First-principles data

Q: What does r2SCAN give for MgIn2(BO3)2 (P-1)?
A: The K/G is 2.34, the longitudinal elastic wave velocity (v_l) is 5.58 km s⁻¹, the shear-wave speed c_s is 2.91 km s⁻¹, the Debye sound velocity v_D is 3.26 km s⁻¹, the Debye temp. is 425 K and the lower limit of lattice thermal conductivity is 1.2 W/(m·K).

Q: What does r2SCAN give for orthorhombic YHfCo2Zn (#44) (remark: metallic, and in good metals electrons carry most of the heat)?
A: The K/G is 2.62, the longitudinal elastic wave velocity (v_l) is 4.44 km s⁻¹, the shear-wave speed c_s is 2.23 km s⁻¹, the Debye sound velocity v_D is 2.50 km s⁻¹, the Debye temp. is 291 K and the lower limit of lattice thermal conductivity is 0.76 W/(m·K).

Task: estimate the r2SCAN result for simmonsite (Na2LiAlF6).
Answer: K/G 1.80, longitudinal elastic wave velocity (v_l) 6.07 km s⁻¹, shear-wave speed c_s 3.43 km s⁻¹, Debye sound velocity v_D 3.81 km s⁻¹, Debye temp. 521 K and lower limit of lattice thermal conductivity 1.5 W/(m·K)

Task: estimate the r2SCAN result for tetragonal FeNi6Al (#123) (remark: metallic, and in good metals electrons carry most of the heat).
Answer: K/G 1.95, longitudinal elastic wave velocity (v_l) 6.48 km s⁻¹, shear-wave speed c_s 3.58 km s⁻¹, Debye sound velocity v_D 3.99 km s⁻¹, Debye temp. 535 K and lower limit of lattice thermal conductivity 1.5 W/(m·K)

Q: What does r2SCAN give for hexagonal Ti6CoGe2 (#189) (remark: metallic, and in good metals electrons carry most of the heat)?
A: The K/G is 1.88, the longitudinal elastic wave velocity (v_l) is 6.40 km s⁻¹, the shear-wave speed c_s is 3.57 km s⁻¹, the Debye sound velocity v_D is 3.97 km s⁻¹, the Debye temp. is 473 K and the lower limit of lattice thermal conductivity is 1.2 W/(m·K).

Task: estimate the r2SCAN result for monoclinic Cu2Au4Zn5 (#10) (remark: metallic, and in good metals electrons carry most of the heat).
Answer: K/G 3.39, longitudinal elastic wave velocity (v_l) 3.78 km s⁻¹, shear-wave speed c_s 1.74 km s⁻¹, Debye sound velocity v_D 1.96 km s⁻¹, Debye temp. 235 K and lower limit of lattice thermal conductivity 0.66 W/(m·K)

Task: estimate the r2SCAN result for orthorhombic Y4AlGe3 (#25) (remark: metallic, and in good metals electrons carry most of the heat).
Answer: K/G 1.40, longitudinal elastic wave velocity (v_l) 5.44 km s⁻¹, shear-wave speed c_s 3.29 km s⁻¹, Debye sound velocity v_D 3.63 km s⁻¹, Debye temp. 379 K and lower limit of lattice thermal conductivity 0.82 W/(m·K)

Task: estimate the r2SCAN result for monoclinic Fe2Te3Se (#6).
Answer: K/G 1.59, longitudinal elastic wave velocity (v_l) 3.67 km s⁻¹, shear-wave speed c_s 2.14 km s⁻¹, Debye sound velocity v_D 2.38 km s⁻¹, Debye temp. 246 K and lower limit of lattice thermal conductivity 0.54 W/(m·K)

Task: estimate the r2SCAN result for orthorhombic RbTaMoO6 (#74).
Answer: K/G 1.36, longitudinal elastic wave velocity (v_l) 6.64 km s⁻¹, shear-wave speed c_s 4.05 km s⁻¹, Debye sound velocity v_D 4.47 km s⁻¹, Debye temp. 535 K and lower limit of lattice thermal conductivity 1.3 W/(m·K)

Task: estimate the r2SCAN result for Pd3Zn4 (Immm) (remark: metallic, and in good metals electrons carry most of the heat).
Answer: K/G 3.12, longitudinal elastic wave velocity (v_l) 4.66 km s⁻¹, shear-wave speed c_s 2.21 km s⁻¹, Debye sound velocity v_D 2.48 km s⁻¹, Debye temp. 307 K and lower limit of lattice thermal conductivity 0.87 W/(m·K)

Task: estimate the r2SCAN result for orthorhombic Gd5Lu3O12 (#24).
Answer: K/G 2.33, longitudinal elastic wave velocity (v_l) 5.29 km s⁻¹, shear-wave speed c_s 2.76 km s⁻¹, Debye sound velocity v_D 3.09 km s⁻¹, Debye temp. 373 K and lower limit of lattice thermal conductivity 0.99 W/(m·K)

Q: What does r2SCAN give for monoclinic LaScFe2Ge2C (#8) (remark: metallic, and in good metals electrons carry most of the heat)?
A: The K/G is 1.92, the longitudinal elastic wave velocity (v_l) is 5.06 km s⁻¹, the shear-wave speed c_s is 2.80 km s⁻¹, the Debye sound velocity v_D is 3.12 km s⁻¹, the Debye temp. is 362 K and the lower limit of lattice thermal conductivity is 0.90 W/(m·K).